DFT results

GGA-PBEsol run on CaCuO2 (P4/mmm), +2% uniaxial strain along [100], other dimensions held finished: lowest zone-center optical phonon frequency (negative if imaginary) = 106.4 cm⁻¹
HSE run on WAlO4 (Cmmm), +1% biaxial strain in the (001) plane finished: lowest zone-center optical phonon frequency (negative if imaginary) = 176.7 cm⁻¹
PET-MAD-S 1.6+D3(BJ) (machine-learned potential) run on BeCaSi (F4̄3m) finished: lowest zone-center optical phonon frequency (negative if imaginary) = 315.0 cm⁻¹
SOGGA11 run on bismuth oxysulfide (P3̄m1), (0001)-plane biaxial strain: +1% finished: lowest zone-center optical phonon frequency (negative if imaginary) = 68.26 cm⁻¹
r²SCAN run on ZnCd₃O₄ (P4̄3m), (110)-plane biaxial strain: +1%, cell clamped out of plane finished: lowest zone-center optical phonon frequency (negative if imaginary) = 78.05 cm⁻¹
HSE run on AlNiZr₂ (Pmm2) finished: lowest zone-center optical phonon frequency (negative if imaginary) = 79.19 cm⁻¹
EAM (force field) run on Al₂Fe₅ (R3̄m) finished: lowest zone-center optical phonon frequency (negative if imaginary) = 155.9 cm⁻¹
GGA-PBEsol run on hcp vanadium (P6₃/mmc) finished: lowest zone-center optical phonon frequency (negative if imaginary) = -130.4 cm⁻¹
r2SCAN+D3(BJ) run on Li2SiS3 (Cmc21), at 8 GPa finished: lowest zone-center optical phonon frequency (negative if imaginary) = 80.95 cm⁻¹, mean electronic dielectric constant ε∞ = 4.447, orientationally averaged refractive index in the long-wavelength limit = 2.109
HSE06+D3 run on Cl3F (Cmc21), at 4 GPa finished: lowest zone-center optical phonon frequency (negative if imaginary) = -27.61 cm⁻¹
GGA-PBEsol run on Nb₂Hf (Cmmm), fixed TaNb₂ cell finished: lowest zone-center optical phonon frequency (negative if imaginary) = 78.36 cm⁻¹
r2SCAN+D3(BJ)-ATM run on CsClF₆ (R3̄), (0001)-plane biaxial strain: +0.8% finished: lowest zone-center optical phonon frequency (negative if imaginary) = 65.53 cm⁻¹, mean electronic dielectric constant ε∞ = 2.428, orientationally averaged refractive index in the long-wavelength limit = 1.558, extraordinary minus ordinary refractive index = 0.018